Computed values

[DFT (r2SCAN)] MgAl2P2 (R-3m): formation energy per atom = -0.6 eV atom⁻¹
[r2SCAN+U] Ba2VWO6 (Fm-3m): mass density = 7.53 g/cm³, energy relative to the most stable decomposition products = -13 meV/atom